Computed values

Crystal, Space group, System, Functional, Result
Pd4Cu3Sn2, C2/m, -, HSE06, average DOS within approximately ±0.2 eV of the Fermi level 0.214 states/eV per atom
ordered Zr0.5Ti0.5Te2, P2/m, +1% uniaxial strain along [001], rev-vdW-DF2, average DOS within approximately ±0.2 eV of the Fermi level 0.369 states/eV per atom; ΔE vs. the undeformed cell 0.600 meV per atom; axial stress under uniaxial loading (tensile positive) 0.721 GPa
BiHf5N4, C2/m, on the lattice of ScHf5N4, r²SCAN, average DOS within approximately ±0.2 eV of the Fermi level 0.496 states/eV per atom
Cr3Si-type V3Pt, -, +2% biaxial strain in the (001) plane, r²SCAN, average DOS within approximately ±0.2 eV of the Fermi level 1.391 states/eV per atom; ΔE vs. the undeformed cell 15.38 meV per atom; avg. in-plane stress (+ = tension) 8.928 GPa